Relaxed structures from a DFT study of the aqueous equilibrium [Pb(C6H5O7)(H2O)2]⁻ ⇌ [Pb(C6H4O7)(H2O)]²⁻ + H2O + H⁺; ligand, in any protonation state: citrate

They can include metastable forms and fragments. Learned potentials proposed many of the starting structures.

A dissolved species (6 C, 10 H, 10 O and 1 Pb atoms, charge -2, singlet), relaxed in B3LYP-D4 in a continuum of water:
27
pbc="F F F"
Pb 1.961 -0.488 0.991
O -0.052 -0.947 0.148
C -0.676 -0.04 -0.706
C -1.88 0.646 0.025
C -1.452 1.589 1.144
O -1.398 2.822 0.905
O -1.132 1.084 2.274
C -1.234 -0.799 -1.932
C -0.182 -1.682 -2.602
O -0.447 -2.898 -2.789
O 0.915 -1.133 -2.943
C 0.283 1.101 -1.178
O 1.409 1.209 -0.574
O -0.094 1.89 -2.066
H -2.477 1.207 -0.707
H -2.495 -0.167 0.438
H -2.077 -1.423 -1.604
H -1.615 -0.082 -2.676
O 2.926 -1.626 -1.239
O 1.485 1.736 2.571
O 0.087 -1.2 3.127
H 2.22 -1.453 -1.92
H 3.695 -1.116 -1.536
H 0.502 1.614 2.594
H 1.786 1.512 3.464
H -0.458 -0.442 2.795
H 0.402 -0.913 3.997

A dissolved species (6 C, 6 H, 8 O and 1 Pb atoms, charge -2, singlet), relaxed in B3LYP-D4 in a continuum of water:
21
pbc="F F F"
Pb -2.062 -1.806 -0.586
O -1.226 0.06 0.26
C 0.054 0.362 -0.229
C -0.06 1.222 -1.512
C -0.806 0.636 -2.718
O -0.722 1.279 -3.793
O -1.489 -0.438 -2.61
C 0.807 1.161 0.846
C 0.982 0.456 2.196
O 0.917 -0.81 2.252
O 1.226 1.191 3.192
C 0.893 -0.903 -0.609
O 0.272 -2.019 -0.745
O 2.114 -0.777 -0.828
H 0.936 1.532 -1.863
H -0.594 2.149 -1.242
H 0.27 2.107 1.018
H 1.814 1.435 0.491
O -1.131 -2.574 1.893
H -0.414 -1.897 2.005
H -1.781 -2.364 2.581

A dissolved species (6 C, 4 H, 7 O and 1 Pb atoms, charge -2, singlet), relaxed in B3LYP-D4 in a continuum of water:
18
pbc="F F F"
Pb -2.211 -0.945 1.984
O -0.531 0.388 1.428
C -0.054 0.126 0.133
C 0.949 -1.058 0.154
C 0.449 -2.446 0.564
O -0.648 -2.584 1.217
O 1.17 -3.422 0.265
C 0.685 1.375 -0.382
C -0.152 2.659 -0.315
O -1.339 2.621 -0.747
O 0.406 3.696 0.149
C -1.2 -0.267 -0.857
O -2.339 -0.576 -0.347
O -0.959 -0.337 -2.076
H 1.744 -0.797 0.874
H 1.439 -1.164 -0.825
H 1.6 1.507 0.212
H 0.991 1.224 -1.43

A dissolved species (6 C, 8 H, 9 O and 1 Pb atoms, charge -2, singlet), relaxed in B3LYP-D4 in a continuum of water:
24
pbc="F F F"
Pb 1.424 -1.003 2.072
O 0.068 0.896 0.803
C -0.005 0.576 -0.586
C 1.209 1.211 -1.266
C 2.594 0.81 -0.744
O 2.714 -0.127 0.113
O 3.572 1.431 -1.225
C -1.322 1.152 -1.148
C -2.577 0.628 -0.432
O -3.621 0.453 -1.098
O -2.487 0.431 0.829
C -0.007 -0.967 -0.827
O -0.174 -1.363 -1.997
O 0.145 -1.742 0.173
H 1.127 2.306 -1.18
H 1.19 0.982 -2.343
H -1.4 0.959 -2.224
H -1.3 2.246 -1.005
O -1.402 -1.418 2.753
O 2.406 -3.038 1.708
H -0.863 0.782 1.133
H -1.607 -0.976 3.591
H -1.835 -0.863 2.071
H 2.153 -3.366 0.83

A dissolved species with 12 outer waters (6 C, 30 H, 20 O and 1 Pb atoms, charge -2, singlet), relaxed in B3LYP-D4 in a continuum of water:
57
pbc="F F F"
Pb -2.231 -1.059 -0.755
O -0.966 0.521 0.238
C 0.32 0.666 -0.314
C 0.303 1.757 -1.41
C -0.692 1.591 -2.558
O -0.68 2.495 -3.44
O -1.475 0.594 -2.605
C 1.29 1.091 0.798
C 1.527 0.064 1.901
O 1.086 -1.111 1.781
O 2.19 0.457 2.911
C 0.853 -0.645 -0.972
O 0.011 -1.573 -1.234
O 2.063 -0.717 -1.264
H 1.302 1.866 -1.86
H 0.078 2.724 -0.932
H 0.906 2.012 1.263
H 2.276 1.348 0.38
O -1.31 -2.364 1.33
H -0.476 -1.852 1.475
H -1.891 -2.131 2.098
O -1.768 0.948 2.784
H -1.028 1.171 3.391
H -1.365 0.792 1.889
O -2.744 2.555 -0.015
H -2.998 2.758 0.896
H -2.048 1.851 0.076
O 0.073 -4.785 1.133
H 0.957 -4.415 1.367
H -0.528 -4.016 1.254
O 0.465 -4.274 -1.601
H 0.289 -4.571 -0.679
H 0.286 -3.306 -1.561
O -2.395 2.368 -5.595
H -2.824 1.504 -5.429
H -1.773 2.442 -4.831
O 2.503 -3.47 1.616
H 2.069 -2.601 1.773
H 2.797 -3.419 0.676
O -2.879 -1.433 3.351
H -2.6 -1.719 4.234
H -2.48 -0.526 3.23
O 3.078 -3.285 -1.128
H 2.278 -3.797 -1.378
H 2.777 -2.351 -1.239
O 0.289 1.532 4.609
H 1.043 1.18 4.083
H 0.451 2.486 4.66
O 1.004 4.633 -3.304
H 0.771 5.166 -4.078
H 0.395 3.851 -3.345
O -3.26 -0.127 -4.508
H -2.585 0.14 -3.833
H -2.878 -0.901 -4.949
O 3.344 2.928 2.945
H 2.925 2.029 2.918
H 3.873 2.927 3.756

A dissolved species with 12 outer waters (6 C, 28 H, 19 O and 1 Pb atoms, charge -2, singlet), relaxed in B3LYP-D4 in a continuum of water:
54
pbc="F F F"
Pb -1.528 -1.181 1.952
O 0.386 -0.054 1.583
C 1.043 -0.425 0.395
C 2.025 -1.588 0.67
C 1.472 -2.874 1.286
O 0.26 -2.941 1.683
O 2.276 -3.833 1.384
C 1.834 0.785 -0.121
C 0.979 1.991 -0.496
O -0.251 1.835 -0.726
O 1.564 3.115 -0.576
C 0.058 -0.904 -0.716
O -1.126 -1.245 -0.359
O 0.467 -0.998 -1.89
H 2.798 -1.222 1.365
H 2.554 -1.869 -0.254
H 2.553 1.09 0.654
H 2.425 0.517 -1.011
O -4.129 1.155 -1.216
H -3.651 1.25 -0.366
H -3.895 0.246 -1.521
O -2.324 1.248 0.965
H -1.575 1.37 0.332
H -2.038 1.79 1.728
O 1.696 -0.366 3.903
H 1.246 -0.248 3.021
H 1.558 0.476 4.36
O -3.215 -1.321 -2.127
H -2.731 -0.996 -2.916
H -2.488 -1.39 -1.463
O -1.285 -0.149 -3.864
H -1.532 0.75 -3.535
H -0.646 -0.491 -3.194
O -1.015 -4.931 3.008
H -1.081 -4.625 3.924
H -0.524 -4.21 2.534
O 0.303 4.665 1.296
H -0.51 5.047 0.932
H 0.734 4.213 0.531
O 4.152 3.453 0.164
H 4.306 4.4 0.028
H 3.209 3.31 -0.111
O -2.033 2.277 -2.75
H -2.835 1.968 -2.268
H -1.336 2.27 -2.054
O -0.362 2.323 2.759
H 0.011 1.557 2.258
H -0.112 3.124 2.25
O 1.473 -6.227 2.479
H 1.786 -5.378 2.077
H 0.568 -5.995 2.769
O -0.163 -0.08 -6.363
H -0.579 -0.109 -5.465
H -0.773 -0.572 -6.932

A dissolved species with 12 outer waters (6 C, 32 H, 21 O and 1 Pb atoms, charge -2, singlet), relaxed in B3LYP-D4 in a continuum of water:
60
pbc="F F F"
Pb -1.55 -1.672 -0.881
O -0.751 0.352 -0.305
C 0.559 0.608 -0.746
C 0.524 1.295 -2.133
C -0.203 0.576 -3.268
O -0.144 1.128 -4.402
O -0.831 -0.508 -3.064
C 1.241 1.551 0.254
C 1.421 1.01 1.67
O 1.311 -0.227 1.9
O 1.711 1.866 2.561
C 1.417 -0.686 -0.902
O 0.8 -1.808 -0.955
O 2.652 -0.576 -1.029
H 1.544 1.512 -2.482
H 0.028 2.273 -2.016
H 0.652 2.478 0.315
H 2.24 1.843 -0.106
O -0.659 -2.115 1.567
H 0.065 -1.442 1.59
H -1.243 -1.853 2.315
O -2.84 1.777 -1.398
H -2.041 1.319 -1.039
H -3.485 1.716 -0.664
O 1.605 1.639 5.248
H 1.65 1.729 4.258
H 0.887 2.229 5.521
O 4.167 -2.83 -0.418
H 3.455 -3.503 -0.368
H 3.67 -2.014 -0.661
O 0.796 -0.931 4.507
H 1.058 -0.722 3.574
H 1.025 -0.1 4.98
O -1.799 -1.007 3.797
H -0.897 -0.985 4.219
H -2.418 -1.325 4.471
O -1.917 1.145 1.98
H -1.41 0.831 1.182
H -1.888 0.409 2.626
O -4.401 1.478 0.968
H -3.522 1.314 1.405
H -4.844 0.617 0.966
O -1.369 -0.023 -6.588
H -0.914 0.411 -5.826
H -1.855 -0.75 -6.149
O 0.508 -4.557 1.999
H 0.047 -3.688 1.888
H -0.203 -5.215 2.008
O -2.451 -1.903 -4.733
H -1.867 -1.37 -4.134
H -3.353 -1.67 -4.469
O 1.77 -4.342 -0.494
H 1.368 -4.519 0.386
H 1.426 -3.448 -0.726
O 1.999 4.51 2.019
H 2.48 4.849 2.788
H 1.895 3.539 2.196
O 1.174 3.478 -4.808
H 1.013 3.683 -5.741
H 0.697 2.624 -4.652
